DFT results

Formula & Space group & System & Theory & Remark & Electron effective mass m* [m0] \\
\hline
TiZrBa$_{2}$O$_{6}$ & P4/mmm & - & r2SCAN meta-GGA & doubtful & 0.75 \\
Ca4CSeI2 & No. 12 & - & r2SCAN meta-GGA & - & 0.52 \\
Al$_{4}$Ga$_{4}$P$_{7}$As & P3m1 & -1% uniaxial strain parallel to [0001] & PBE+D3(BJ) & doubtful & 0.33 \\
beta-copper aluminum oxide & - & biaxially strained by +3% in the (010) plane & DFT (PBEsol) & - & 0.73 \\
Ge$_{2}$Si$_{3}$ & R$\bar{3}$m & - & DFT (PBE) & doubtful: the gap is so narrow that the bands may be inverted & 0.29 \\
Ga$_{2}$InScO$_{6}$ & R3 & - & DFT (PBEsol) & - & 0.28 \\
tetragonal ZrOS & P4/nmm & -1.5% biaxial strain in the (001) plane & DFT (PBEsol) & - & 0.41 \\
GST124 & - & isolated sheet & DFT (PBEsol) & - & 0.08 \\
demicheleite-(Br) (bismuth sulfobromide) & - & -1.2% uniaxial strain parallel to [001] & PBE+D3(BJ) & - & 0.39 \\
Al4Se3S & P3m1 & - & DFT-LDA & - & 0.57 \\
GaScYN$_{3}$ & P3m1 & - & mBJ & - & 0.46 \\
HZO & I4$_{1}$/a & +0.5% uniaxial strain parallel to [001] & r2SCAN meta-GGA & - & 0.91 \\
GeSiO4 & P321 & at 9 GPa & r2SCAN meta-GGA & - & 0.53 \\
YGaBN$_{3}$ & P3m1 & - & DFT (PBE) & - & 0.23 \\
SnSiO4 & F-43m & at 0.5 GPa & RPBE & - & 0.48 \\
NbAlScLiO$_{6}$ & Pm & - & vdW-DF-cx & doubtful & 4.53 \\